DFT results

According to SOGGA, a neutral Ti vacancy in Ti2V2W3 [R-3m] (28-atom cell) has a density of states within about 0.4 eV of the Fermi level of 1.253 states/eV per atom.

At the GAM level, Au5Zn2 [C2/c, monoclinic] shows a density of states within about 0.4 eV of the Fermi level of 0.252 states/eV per atom.

At the DFT-HSE06 level, the neutral Ag vacancy in Sc3Rh2Ag [P4/mmm, tetragonal] (24-atom cell) shows a density of states within about 0.4 eV of the Fermi level of 0.459 states/eV per atom.

According to DFT-r2SCAN, Sn on the P site in BaNbP2O8 [P-3m1, trigonal] (1 in 6) has a density of states within about 0.4 eV of the Fermi level of 0.005 states/eV per atom.

According to DFT-HSE06, Sc8As3Te4S [R-3m, rhombohedral] has a density of states within about 0.4 eV of the Fermi level of 0.369 states/eV per atom.

According to DFT-r2SCAN, a neutral Zn-on-Ga antisite in Sc4RhZnGa2 [R-3m] (32-atom cell) has a density of states within about 0.4 eV of the Fermi level of 0.495 states/eV per atom.

According to HSEsol, a neutral Ga-on-In antisite (next to 4 P) in In3GaP2Sb2 [R3m, rhombohedral] (32-atom cell) has a density of states within about 0.4 eV of the Fermi level of 0.029 states/eV per atom.

At the DFT-PBEsol level, Lu on the Zr site (7-fold site) in Zr5Te4 [I4/m, tetragonal] (1 in 15) shows a density of states within about 0.4 eV of the Fermi level of 0.673 states/eV per atom.

According to r2SCAN+SOC, Sn on the Ti site (site 1 of 4) in Ti4V3C3N4 [R3m, rhombohedral] (25% Sn) has a density of states within about 0.4 eV of the Fermi level of 0.447 states/eV per atom.

According to TM, Cd2Cu3Si [P63/mmc] (remark: doubtful) has a density of states within about 0.4 eV of the Fermi level of 0.224 states/eV per atom.

According to MGGAC, In5NAs3Sb [Cm, monoclinic] has a density of states within about 0.4 eV of the Fermi level of 0.071 states/eV per atom.

According to DFT-HSE06, Zn on the Si site in CaNi3Si2 [P6/mmm, hexagonal] (1 in 12) has a density of states within about 0.4 eV of the Fermi level of 0.417 states/eV per atom.

At the SCAN+rVV10 level, Ti2NbMo5 [I4/mmm, tetragonal] shows a density of states within about 0.4 eV of the Fermi level of 0.996 states/eV per atom and an energy of mixing from Ti3Mo5 and Nb3Mo5 in the Im-3m structure of -5.189 meV/atom.

At the r2SCAN+SOC level, TaRu2 [I41/amd, tetragonal] shows a density of states within about 0.4 eV of the Fermi level of 0.897 states/eV per atom.

At the optB88-vdW level, the neutral Se vacancy (site 3 of 3) in HfSeTe [Cm, monoclinic] (27-atom cell) shows a density of states within about 0.4 eV of the Fermi level of 0.421 states/eV per atom.

At the r2SCAN+D3(BJ)-ATM+SOC level, La on the K site in KAg2 [P63/mmc, hexagonal] (1 in 12) shows a density of states within about 0.4 eV of the Fermi level of 0.329 states/eV per atom.

At the OFR2 level, Fe2Co2Pd4As3P [Fmm2] shows a density of states within about 0.4 eV of the Fermi level of 0.804 states/eV per atom.

At the HSEsol level, Mn6Cu5AuGa6 [P-62m, hexagonal] (middle pair) shows a density of states within about 0.4 eV of the Fermi level of 0.316 states/eV per atom, a spin polarisation near the Fermi level of -49.51 %, a net spin moment of the cell of 45.81 μB and a largest spin moment on one atom of 4.060 μB.

According to BEEF-vdW, Hf5Si3 [P63/mcm] has a density of states within about 0.4 eV of the Fermi level of 0.506 states/eV per atom.

At the r2SCAN+SOC level, the neutral H interstitial in Zr5Pb3 [P63/mcm, hexagonal] (32-atom cell) shows a density of states within about 0.4 eV of the Fermi level of 0.693 states/eV per atom.

At the DFT-r2SCAN level, the neutral Rh vacancy in TiRhCo4 [F-43m, cubic] (24-atom cell) (remark: doubtful) shows a density of states within about 0.4 eV of the Fermi level of 0.932 states/eV per atom, a spin polarisation near the Fermi level of -61.21 %, a net spin moment of the cell of 25.16 μB and a largest spin moment on one atom of 1.800 μB.

According to DFT-PBEsol, Ca substituting for Ti in C15 TiCo2 [Fd-3m] (1 in 8) has a density of states within about 0.4 eV of the Fermi level of 1.352 states/eV per atom.

According to DFT-HSE06, Ga on the Au site (next to 3 In and 6 Lu) in LuAuIn [P31m, trigonal] (1 in 9) has a density of states within about 0.4 eV of the Fermi level of 0.293 states/eV per atom.

At the DFT-PBEsol level, S on the P site (next to 1 Al and 3 Ga) in Ga7AlN6P2 [Cm, monoclinic] (1 in 4) shows a density of states within about 0.4 eV of the Fermi level of 0.116 states/eV per atom.

At the r2SCAN+SOC level, Ga on the B site in beta-WB [Cmcm, orthorhombic] (1 in 14) shows a density of states within about 0.4 eV of the Fermi level of 0.360 states/eV per atom.

According to DFT-PBEsol, a neutral Mn-on-Ge antisite (site 1 of 3) in La2Cu3MnGe4 [P-4m2, tetragonal] (30-atom cell) has a density of states within about 0.4 eV of the Fermi level of 0.486 states/eV per atom, a spin polarisation near the Fermi level of -10.30 %, a net spin moment of the cell of 15.02 μB and a largest spin moment on one atom of 3.639 μB.

At the r2SCAN+rVV10 level, Pd3B2 [R-3c, rhombohedral] shows a density of states within about 0.4 eV of the Fermi level of 0.178 states/eV per atom.

At the DFT-r2SCAN level, the neutral B interstitial in Zr3NiAuCuAl3 [P3, trigonal] (27-atom cell) shows a density of states within about 0.4 eV of the Fermi level of 0.476 states/eV per atom.

At the r2SCAN+D3(BJ)+SOC level, a neutral C-on-Ga antisite (next to 6 Ga and 6 Mo) in VMo3Ga2C2 [P3m1, trigonal] (32-atom cell) shows a density of states within about 0.4 eV of the Fermi level of 0.533 states/eV per atom.

According to r2SCAN-L, Ag on the Pt site in Pt2Sn3 [P63/mmc, hexagonal] (25% Ag) has a density of states within about 0.4 eV of the Fermi level of 0.351 states/eV per atom.

At the DFT-HSE06 level, Au on the Mo site in MoP2 [Cmc21, orthorhombic] (1 in 12) shows a density of states within about 0.4 eV of the Fermi level of 0.120 states/eV per atom.

According to rSCAN, a neutral Fe-on-Si antisite (next to 1 Fe, 6 Mn and 6 Si) in Mn3FeSi4 [R3] (32-atom cell) has a density of states within about 0.4 eV of the Fermi level of 0.456 states/eV per atom, a spin polarisation near the Fermi level of -32.15 %, a net spin moment of the cell of 34.5 μB and a largest spin moment on one atom of 2.894 μB.